Simulation summary

| formula | system | method | remark | C_Q (e²qQ/h) of ¹¹⁵In [MHz] | electric-field-gradient (EFG) asymmetry η |
|---|---|---|---|---|---|
| amorphous In-Ga-Zn oxide (In:Ga:Zn = 2:3:1) | In atom (bonded to 5 O at 2.06 to 2.19 Å), defect-free, quenched sample 3 | r²SCAN | such values missed their lab check, which had only other elements; a learned potential made the glass | -197 | 0.43 |
| amorphous 1:2:1 indium-gallium-zinc oxide | In atom (bonded to 7 O at 2.13 to 2.59 Å), quenched, defect-free, sample ID 5 | r²SCAN | such values missed their lab check, which had only other elements; a learned potential made the glass; the sign means little, as η is near 1 | -198 | 0.97 |